Calculated properties

formula  symmetry  case  theory  result  experimental value
YZr2Al  P4/mmm  -  LDA  average DOS within approximately ±0.2 eV of the Fermi level 0.845 states/eV per atom  -
ScPdCuGe2  I-4m2  -  HSE06  average DOS within approximately ±0.2 eV of the Fermi level 0.277 states/eV per atom  -
Nb8V  I4/mmm  -  r²SCAN  average DOS within approximately ±0.2 eV of the Fermi level 1.448 states/eV per atom  -
Cu3Sn  I4/mmm  -  HSEsol  average DOS within approximately ±0.2 eV of the Fermi level 0.175 states/eV per atom; mean Fermi velocity ⟨vF⟩ 11.77 10⁵ m/s  -
ThSi2-type YSi2  I41/amd  +1.5% uniaxial strain along [100]  r²SCAN  average DOS within approximately ±0.2 eV of the Fermi level 0.418 states/eV per atom; strain energy 1.049 meV/atom; uniaxial tensile stress (negative in compression) 1.024 GPa  -
Ag  -  +0.8% uniaxial strain along [111]  r²SCAN  average DOS within approximately ±0.2 eV of the Fermi level 0.258 states/eV per atom; mean Fermi velocity ⟨vF⟩ 14.72 10⁵ m/s; intraband plasma frequency ωp (isotropic average) 9.314 eV; intraband plasma energy for polarisation parallel to the basal plane 9.325 eV; intraband plasma frequency ωp (E ∥ c) 9.292 eV; orientationally averaged ρλ figure of merit 8.536 10⁻¹⁶ Ω m²  unstrained Ag (Fm-3m): plasma energy = 9.2 eV (Drude plasma energy), plasma energy = 9.01 eV, plasma energy = 9 eV (approximate, Drude plasma energy)
WMoRu2  Pmmm  -  PBEsol  average DOS within approximately ±0.2 eV of the Fermi level 1.045 states/eV per atom; mean Fermi velocity ⟨vF⟩ 4.939 10⁵ m/s; Voigt–Reuss–Hill shear modulus 135.6 GPa; VRH-averaged elastic modulus E 356.0 GPa; intraband plasma frequency ωp (isotropic average) 8.689 eV; orientationally averaged ρλ figure of merit 4.467 10⁻¹⁶ Ω m²  -
GaSb3STe5  R3m  -  LDA  average DOS within approximately ±0.2 eV of the Fermi level 0.156 states/eV per atom  -
Sr2FeO2F2  I4/mmm  -  r2SCAN-L  average DOS within approximately ±0.2 eV of the Fermi level 0.295 states/eV per atom; degree of spin polarisation around EF -77.97 %; highest spin moment of any atom 3.249 Bohr magnetons  -
MgYNi4  F-43m  -  HSEsol  average DOS within approximately ±0.2 eV of the Fermi level 0.439 states/eV per atom  -
Ge6SiC  R3m  +0.5% uniaxial strain along [0001]  MS-B86bl  average DOS within approximately ±0.2 eV of the Fermi level 0.061 states/eV per atom  -
TiAgZnIn  P4mm  -  GAM  average DOS within approximately ±0.2 eV of the Fermi level 0.659 states/eV per atom; mean Fermi velocity ⟨vF⟩ 3.530 10⁵ m/s  -
ZrTiSi4  Amm2  -  PBEsol  average DOS within approximately ±0.2 eV of the Fermi level 0.230 states/eV per atom; intraband plasma frequency ωp (isotropic average) 2.917 eV; orientationally averaged ρλ figure of merit 29.28 10⁻¹⁶ Ω m²  -
Ta2AuAl  I4/mmm  -  r²SCAN  average DOS within approximately ±0.2 eV of the Fermi level 0.536 states/eV per atom; mean Fermi velocity ⟨vF⟩ 4.706 10⁵ m/s; intraband plasma frequency ωp (isotropic average) 5.469 eV; intraband plasma energy for polarisation parallel to the basal plane 6.121 eV; orientationally averaged ρλ figure of merit 11.51 10⁻¹⁶ Ω m²; in-plane ρλ product 9.560 10⁻¹⁶ Ω m²  -
Sr2FeAgO6  R-3  -  rev-vdW-DF2  average DOS within approximately ±0.2 eV of the Fermi level 0.382 states/eV per atom; degree of spin polarisation around EF -12.28 %; highest spin moment of any atom 2.412 Bohr magnetons  -
LaYBi2  R-3m  +0.5% biaxial strain in the (10-10) plane  mBEEF  average DOS within approximately ±0.2 eV of the Fermi level 0.123 states/eV per atom  -